Compound; Symmetry; Theory; Remark; Result
ZnInAsSe; R3m, #160; r²SCAN+rVV10; -; "lattice thermal conductivity κ_a at 300 K from r2SCAN BTE calculations 9.84 W/m·K; phonon thermal conductivity along b at 300 K from r²SCAN Boltzmann transport calculations 9.84 W/m·K; lattice thermal conductivity κ_L in the c direction at 300 K from the phonon BTE with the r2SCAN functional 10.63 W/m·K; thermal-conductivity-weighted median phonon mean free path at 300 K from r2SCAN BTE calculations 105.4 nm; κ_L (avg., isotopically pure, 300 K, r2SCAN-BTE) 10.24 W/m·K; fractional four-phonon contribution to the inverse lifetime of heat-carrying phonons at 300 K from Boltzmann transport theory at the r2SCAN level 16.0 %"
Ag3Al4; R-3m, #166; r²SCAN+D4; -; "second-highest principal plasma energy divided by the highest 1; solar-weighted absorptance of a planar surface 21 %; variation of reflectance R with polarisation at 1064 nm 22 points"
ordered CdSnSb0.5P1.5(31-1) slab; C2, #5; DFT-r2SCAN; may be polar; surface energy σ 0.63 J/m^2
SrGa2As2O7; R32, #155; DFT-HSE06; -; volume 16.3 Å³ per atom